DFT results

1. HfSiO$_4$ in the amorphous state, reaction Hf-O + H2 → Hf-H + H-O of one molecule with one Hf-O bond, one bond chosen for a low-lying TS, d(Hf–O) = 2.1 Å, ∠Hf–O–Hf = 97° and 108° from this bond, 5 O on the attacked Hf, 3 Hf on the leaving O: PBE0-D3(BJ) on r²SCAN+rVV10 geometries (remark: a learned potential made the glass; the attacked bond doesn't fully break) calculated E$_{LUMO}$ − E$_{HOMO}$ at Γ for the TS cell 5.95 eV, calculated Γ-point electronic gap of the cell in the reaction's final state 5.34 eV
2. amorphous In-Ga-Zn-O (In:Ga:Zn = 4:2:3), Ga atom (bonded to 4 O at 1.82 to 1.89 Å), pristine, quenched model 6: HSE06 on r²SCAN geometries (remark: such values missed their lab check; a learned potential made the glass) ⁷¹Ga C_Q 18.8 MHz
3. first transition state in the aqueous cleavage of the Si-O bond of Si(NH2)2(OH)-OSiH3 (a cluster model of silicon oxynitride) by acid hydrolysis with H3O⁺, 3 further explicit waters, etchant at 1 mol/L, associative path; at this point: Si-O forms: B3LYP-D4/C-PCM internuclear distance of the scissile Si–O bond to the leaving group 1.622 Å, magnitude of the imaginary vibrational frequency 131 cm^-1, Si-O distance (forming bond) 2.294 Å, forming bond–leaving group bond angle 86 degrees
4. zirconium disilicide in Cmcm, off-center H_Si, 4c silicon site, first neighbor another silicon atom 2.39 Å away: DFT-PBEsol (remark: not checked against measurements) E$_f$ − E$_f$,min for H sites, Zr-rich limit bounded by zero native defect formation energy 0.00 eV, E$_f$ − E$_f$,min for H sites, Si-rich limit bounded by zero native defect formation energy 1.24 eV, E$_f$ − E$_f$,min for H sites at mid-range chemical potentials 0.00 eV
5. pair of neutral O and Os atoms in vacuum, minimum-energy electronic state among those found: scalar-relativistic r²SCAN HOMO eigenvalue at an interatomic distance of 0.5 Å -3.98 eV, HOMO eigenvalue at an interatomic distance of 0.6 Å -3.37 eV, HOMO eigenvalue at an interatomic distance of 0.7 Å -3.60 eV, HOMO eigenvalue at an interatomic distance of 0.8 Å -4.06 eV, HOMO eigenvalue at an interatomic distance of 0.9 Å -4.44 eV, HOMO eigenvalue at an interatomic distance of 1 Å -4.82 eV
6. V_O near an interface of Hf$_{0.5}$Zr$_{0.5}$O$_2$/SiO$_2$/Si(001), 4.7 Å into the amorphous Hf0.5Zr0.5O2 from interface 3, the second interface of SiO2 with Hf0.5Zr0.5O2, at a site bonded to 2 Hf + 1 Zr: HISS (remark: one site in one model; a metastable level in HSE06; the glass itself may hold the carrier; includes a wider rearrangement of the stack; not converged with the cell's size; the same calculation in HSE06 missed its lab check) energy of the +1/0 charge transition level above the valence-band maximum of silicon 0.85 eV
7. nickel hydride in Fm$\bar{3}$m, DFT-r2SCAN optimised crystal structure: LAK + Boltzmann transport with a constant relaxation time (remark: the same calculation in r2SCAN missed its lab check on Hall coefficients for a constant mean free path) weak-field ordinary Hall coefficient at 295 K -0.848 ×10⁻¹⁰ m³/C
8. MoBr on B-precovered Mo(110) (23.2 B/nm²), in-plane cell area 1.12 nm²: rev-vdW-DF2 minimum adsorbate–surface Mo–B distance 2.19 Å, minimum Mo(ads)-Mo(surf) bond distance 3.02 Å, Mo–Br bond length in the adsorbate 2.40 Å
9. gaseous ZnCl(OH), name: chloro(hydroxo)zinc: ωB97X-D3(BJ) zero-point vibrational energy 0.377 eV
10. amorphous Ga-Zn-O with Ga:Zn = 1:5, interstitial H (charge +1): DFT (r2SCAN) (remark: not checked against measurements; a learned potential made the glass; without the cell's charged background, about 0.2 eV higher per unit of positive charge; with the core hole its sign may differ; some sites include a lasting rearrangement of the glass) initial-state O 1s BE shift (avg. over non-OH O within 4 Å of the defect vs. same atoms without it, avg. of 8 sites) 0.07 eV, initial-state O 1s ⟨E$_B$(with defect) − E$_B$(without defect)⟩ over the same non-OH O atoms within 4 Å of the defect (minimum of 8 sites) -0.10 eV, initial-state O 1s ⟨E$_B$(with defect) − E$_B$(without defect)⟩ over the same non-OH O atoms within 4 Å of the defect (maximum of 8 sites) 0.17 eV
11. silicon, substitutional Rh dopant (RhSi), defects of charge +1, ignoring scattering from mobile carriers: PBEsol (partly with r²SCAN force constants) + T-matrix and Boltzmann transport (remark: the same calculation in r2SCAN missed its lab check on dopants that give free carriers; from a small supercell, whose images affect the defect strongly) κ$_{ph}$ (T = 300 K, n$_{def}$ = 1 × 10¹⁷ cm⁻³) 131 W/mK, lattice thermal conductivity at 300 K for a defect concentration of 1 × 10¹⁸ cm⁻³ 127 W/mK, phonon thermal conductivity at 300 K and a defect density of 1 × 10¹⁹ cm⁻³ 108 W/mK, phononic thermal conductivity at 300 K with 1 × 10²⁰ defects per cubic centimeter 64.1 W/mK, phononic thermal conductivity at 300 K with 1 × 10²¹ defects per cubic centimetre 23.3 W/mK
12. aluminum-doped TiO$_2$ anatase (2 Al in place of titanium and 1 vacant oxygen site in 8 formula units), lowest arrangement found, (001) film at 0% biaxial strain, space group P-1: DFT (LDA) (remark: not checked against measurements; the anatase cell is partly reconstructed; its symmetry isn't settled) calculated bandgap energy 2.75 eV
13. SiC in P63mc, slip by 1/3[2-1-10] on (0001), 4H polytype, in the shuffle set, with 10×10²⁰ free electrons per cm³: HSE06 on r²SCAN geometries (remark: not checked against measurements) unstable stacking fault energy γ$_{usf}$ with relaxation only normal to the slip plane 3944 mJ/m²
14. Ti$_7$Br$_{16}$ in Pnnm: RPBE//rev-vdW-DF2 (remark: not checked against measurements; has imaginary modes; open d shells are described poorly without a U) ΔH$_f$ (from solid Ti and Br₂ gas) -1.11 eV/atom
15. amorphous InGaZnO$_4$ with a low mass density of 4.75 g cm⁻³, O atom (bonded to 1 In, 1 Ga and 1 Zn at 1.87 to 2.14 Å), pristine, quenched model 3: HSE06 on r²SCAN geometries (remark: such values missed their lab check; a learned potential made the glass) nuclear quadrupole coupling constant C_Q of ¹⁷O 5.11 MHz
16. gas-phase DEA reaction CFClBr$_2$ + e⁻ → CFBr$_2$ + Cl⁻: CCSD(T)//ωB97X-D3(BJ) (remark: not checked against measurements) thermodynamic threshold (T = 0 K) -0.36 eV
17. gas-phase DI channel e⁻ + ReO$_3$F → 2e⁻ + ReO$_3$⁺ + F: PBE0-D3(BJ)//ωB97X-D3(BJ) (remark: not checked against measurements) thermodynamic threshold (T = 0 K) 15.98 eV
18. amorphous In-Zn-O with In:Zn = 5:1, O atom (bonded to 3 In and 1 Zn at 2.08 to 2.35 Å), pristine, quenched model 2: LAK on r²SCAN geometries (remark: such values missed their lab check; a learned potential made the glass; the sign means little, as η is near 1) nuclear quadrupole coupling constant C_Q of ¹⁷O 2.13 MHz
19. wurtzite Al$_{0.75}$Sc$_{0.25}$N co-doped with Mg (2.08% of cation sites) and Si (2.08% of cation sites), fully relaxed, single Al$_{34}$Sc$_{12}$SiMgN$_{48}$ SQS, single domain: r²SCAN+rVV10 clamped-ion term e33^(0) -0.51 C/m², ion-relaxation contribution to e33 2.68 C/m², frozen-ion elastic constant C33 389 GPa
20. isolated slab with 8 metal-atom layers built from bulk P42/nmc ZrO$_2$ in the (100) orientation, ε$_∥$ = +1.5% (biaxial), both faces clean, (hkl) in the 3.6 × 3.6 × 5.2 Å setting: r²SCAN+rVV10 (remark: not checked against measurements; it may have no barrier to the lower form; only metastable) average bond distance in metal layer 1 counting inward from the surface (mean of top and bottom) 2.112 Å, average bond distance in metal layer 2 counting inward from the surface (mean of top and bottom) 2.146 Å, average bond distance in metal layer 3 counting inward from the surface (mean of top and bottom) 2.174 Å, average bond distance in metal layer 4 counting inward from the surface (mean of top and bottom) 2.152 Å
21. TiN(111), with a full layer of O in the places of the next N, and H on one O in three, N atom (in C2H7N, which has no bond to the surface; bonded to H and 2 C) of reacted Sn(NMe2)4 (split into C6H20N3Sn (with H2 from the slab, with no bond to the surface) and C2H7N (with H from the slab, with no bond to the surface)), coverage 1.08 per nm²: r²SCAN+rVV10 (remark: an idealized termination; other products may be lower) d_N-H 1.02 Å, minimum N–C bond length 1.45 Å, largest bond length d(N–C) 1.46 Å, height z (z = 0 at the top heavy atom of the adsorbate-free surface) 2.7 Å
22. pair of neutral Ca and Os atoms in vacuum, minimum-energy electronic state among those found: scalar-relativistic r²SCAN HOMO eigenvalue at an interatomic distance of 0.3 Å -4.16 eV, HOMO eigenvalue at an interatomic distance of 0.35 Å -4.33 eV, HOMO eigenvalue at an interatomic distance of 0.4 Å -4.10 eV, HOMO eigenvalue at an interatomic distance of 0.45 Å -3.93 eV, HOMO eigenvalue at an interatomic distance of 0.5 Å -3.80 eV, HOMO eigenvalue at an interatomic distance of 0.6 Å -3.76 eV
23. reactant-side complex on the gas-phase abstraction pathway from WO$_2$Cl$_2$ + H to WO$_2$Cl + HCl, multiplicity: doublet: ωB97M-V//ωB97X-D3(BJ) (remark: not checked against measurements; strong spin-orbit coupling is left out) ΔH(298 K) relative to separated reactants 2.4 kJ mol⁻¹
24. amorphous HfO$_2$ surface bearing 6.7 OH groups per nm², methoxo(methyl)bis(methylcyclopentadienyl)hafnium adsorbed on a full inhibitor layer of trimethoxy(propyl)silane (bound by Si(nPr)(OMe)3 + H* → SiC5H13O2* + CH4O; 2.5 per nm²), less one molecule per cell,, 1.19 nm² slab cell, gas phase at 10 Pa: transition-state theory on HSE06-D3(BJ)//r²SCAN+rVV10 (remark: not checked against measurements; one patch of a glass that a learned potential made; with estimated vibrations) log10 of the equilibrium site occupancy (fraction of sites) by the intact molecule at 250 °C, neglecting reactions -4.1